Simulation summary

* S diffusion along the coincidence interface of Cu(001) with TiN(001), domain-matched at 13:9 surface unit cells, 33.7° twist, TiN carrying strains of 1.5% and 1.5%: RPBE (remark: the same calculation in r2SCAN missed its lab check; an idealized interface) migration energy of the S–vacancy pair on Cu sites along [110] 0.73 eV, migration energy of the S–vacancy pair on Cu sites along [-110] 0.73 eV, S interstitial(cy) migration barrier along [110] 1.04 eV, S interstitial(cy) migration barrier along [-110] 1.04 eV
* sulfur diffusion along the CSL heterointerface of Cu(111) and N-terminated TaN(0001) in the WC structure, domain-matched at 4:3 surface unit cells, 30° twist, TaN carrying strains of -0.6% and -0.6%: GGA-PBEsol (remark: the same calculation in r2SCAN missed its lab check; an idealized interface) migration energy of the S–vacancy pair on Cu sites along [-101] 0.89 eV, migration energy of the S–vacancy pair on Cu sites along [1-21] 0.89 eV
* S diffusion along the Σ17 (410)[001] symmetric tilt grain boundary in fcc Cu: r2SCAN meta-GGA (remark: this method missed its lab check) migration energy of the S–vacancy pair on Cu sites along [001] 0.85 eV, migration energy of the S–vacancy pair on Cu sites along [1-40] 1.37 eV, S interstitial(cy) migration barrier along [001] 0.41 eV